Simulation summary

With MACE-MPA-0 (machine-learned potential), we obtain for orthorhombic Pb5S4Se2Sn (space group Cmmm) a transverse speed of sound in a polycrystal of 1.731 km/s and an elastic Debye temperature of 189.9 K.

With PBE+D3(BJ), we obtain for cubic BrClCs2 (space group Fm-3m) a transverse speed of sound in a polycrystal of 1.456 km/s and an elastic Debye temperature of 143.6 K.

With Stillinger-Weber (force field), we obtain for orthorhombic Cd2SSe3Zn2 (space group Fmm2) a transverse speed of sound in a polycrystal of 2.478 km/s and an elastic Debye temperature of 283.6 K.

With PET-OMAD-S (machine-learned potential), we obtain for Sn2Pb2P2BrCl (space group P2/m) a transverse speed of sound in a polycrystal of 1.634 km/s and an elastic Debye temperature of 182.2 K.

Calculations on PtNiCu2 (space group Pmm2) with GGA-PBEsol yield a transverse speed of sound in a polycrystal of 2.367 km/s and an elastic Debye temperature of 344.5 K.

With PET-MAD-S 1.6 (machine-learned potential), we obtain for Ca12N4As3P (space group Pm) a transverse speed of sound in a polycrystal of 3.719 km/s and an elastic Debye temperature of 442.8 K.

With PET-OMat-S (machine-learned potential), we obtain for ScIn5Y2N8 (space group Pm) a transverse speed of sound in a polycrystal of 3.548 km/s and an elastic Debye temperature of 495.7 K.

Calculations on rhombohedral Ta-V-Co-Ni compound Ta2VCo6Ni3 (space group R3m) with SevenNet-0 (machine-learned potential) yield a transverse speed of sound in a polycrystal of 2.283 km/s and an elastic Debye temperature of 337.2 K.